Calculated properties

Q: What does PBEsol ΔSCF on r²SCAN+rVV10 geometries give for a surface Ni atom (bonded to 4 Si, and to C of the adsorbate; 0.3 Å above the adsorbate-free surface's top heavy atom) beside intact adsorbed CO on bare NiSi(010), in the setting Pnma, whose b is the shortest axis (coverage 0.89 per nm²) (remark: its lab check passed, but had no case like this; the thin slab distorts; the surface is metastable, as it has a lower form; its calibration, in a metal, may not carry over)?
A: The Ni 2p3/2 binding energy (referenced to the Fermi level, calibrated to one measured line) is 853.64 eV.

Q: What does PBEsol ΔSCF on r²SCAN+rVV10 geometries give for a surface Ni atom (bonded to 6 Al and 4 Ni, and to Br of the adsorbate; 0.2 Å below the adsorbate-free surface's top heavy atom; one of 2 alike) beside reacted SiBr4 (split into Br3Si (on Al and Ni) and Br (on Al and Ni)) on bare NiAl(110) (coverage 1.08 per nm²) (remark: its lab check passed, but had no case like this; other products may be lower)?
A: The Ni 2p3/2 binding energy (referenced to the Fermi level, calibrated to one measured line) is 852.52 eV and the Ni 2p3/2 core-level shift with respect to the substrate line is -0.35 eV.